Computed values

[RPBE] MgY [#187]: density of states within about 0.4 eV of the Fermi energy = 1.165 states/eV per atom, G_VRH = 14.32 GPa, isotropic Young's modulus in the Voigt–Reuss–Hill (VRH) scheme = 37.42 GPa, total energy with respect to the CsCl structure type = 150.1 meV atom⁻¹, νH = 0.307, longitudinal sound speed in the polycrystalline material = 4.027 km s⁻¹; vs lab value: MgY (Pm-3m): shear modulus 26.8 GPa (Voigt average from measured stiffnesses)
[r2SCAN] Bi5SbAs6 [Cm]: density of states within about 0.4 eV of the Fermi energy = 0.167 states/eV per atom
[WC] Pb3HfNb2O9 [#65], -0.5% biaxial strain in the (001) plane: density of states within about 0.4 eV of the Fermi energy = 0.309 states/eV per atom, energy difference ΔE with respect to the unstrained lattice = 0.784 meV atom⁻¹, avg. in-plane stress (+ = tension) = -1.987 GPa
[PBEsol] MnCoP [Pnma], -0.5% biaxial strain in the (100) plane: density of states within about 0.4 eV of the Fermi energy = 0.531 states/eV per atom, DOS spin polarization near EF = -13.45 %, highest spin moment of any atom = 2.471 Bohr magnetons, energy difference ΔE with respect to the unstrained lattice = 0.713 meV atom⁻¹, avg. in-plane stress (+ = tension) = -2.164 GPa
[WC] MoIrSiGe [#25]: density of states within about 0.4 eV of the Fermi energy = 0.564 states/eV per atom
[r2SCAN] HfWTi2O8 [#65], -2% uniaxial strain along [100]: density of states within about 0.4 eV of the Fermi energy = 0.310 states/eV per atom, DOS spin polarization near EF = 71.92 %, highest spin moment of any atom = 0.570 Bohr magnetons, energy difference ΔE with respect to the unstrained lattice = 6.828 meV atom⁻¹, uniaxial stress (+ tensile, − compressive) = -9.970 GPa
[LAK] W4PtSi7 [Amm2], at 4 GPa: density of states within about 0.4 eV of the Fermi energy = 0.389 states/eV per atom
[r2SCAN+rVV10] Au3Ag4In5 [Cm]: density of states within about 0.4 eV of the Fermi energy = 0.277 states/eV per atom
[PBE+D3(BJ)] hexagonal CuSe: density of states within about 0.4 eV of the Fermi energy = 0.332 states/eV per atom
[optB88-vdW] Co2Ni3Si10 [#139], -4.5% biaxial strain in the (001) plane, other dimensions held: density of states within about 0.4 eV of the Fermi energy = 0.167 states/eV per atom
[PBEsol] CuMnSb [I-4m2], +2% uniaxial strain along [110]: density of states within about 0.4 eV of the Fermi energy = 0.400 states/eV per atom, highest spin moment of any atom = 3.834 Bohr magnetons, energy difference ΔE with respect to the unstrained lattice = 1.205 meV atom⁻¹, uniaxial stress (+ tensile, − compressive) = 1.086 GPa; vs lab value: unstrained CuMnSb (cubic, F-43m): ordered moment 3.9 μB (for Mn, 4.2 K)
[PBE] Gd2EuO3 [#44], +4.5% uniaxial strain along [100], other dimensions held: density of states within about 0.4 eV of the Fermi energy = 0.723 states/eV per atom, highest spin moment of any atom = 6.594 Bohr magnetons, energy difference ΔE with respect to the unstrained lattice = 16.37 meV atom⁻¹, uniaxial stress (+ tensile, − compressive) = 5.628 GPa